Simulation summary

We ran r²SCAN+rVV10 with HSE06 band edges on a SrCl₂ (111)/PdP₂O₆ (210) heterostructure and found that its VBO (film − the substrate) is -0.343 eV and its CBO (film − the substrate) is 2.35 eV.

When Fm-3m Al(110) on P-43m Cu3NbS4(110), fit 3 is calculated with r²SCAN+rVV10, the minimum interfacial distance is 2.30 angstrom and the interface dipole is -0.164 eV.

When Pt in the Ni matrix (T = 600 K) is calculated with r2SCAN, the Gibbs free energy of grain boundary segregation is -0.338 eV, the strongest segregation energy is -0.669 eV and the volume change per solute atom is 5.93 Å³.

When a MgO (100)/RbLuO₂ (0001) heterostructure is calculated with r²SCAN+rVV10 with HSE06 band edges, the VBO (film − the substrate) is -3.84 eV and the CBO (film − the substrate) is -2.31 eV.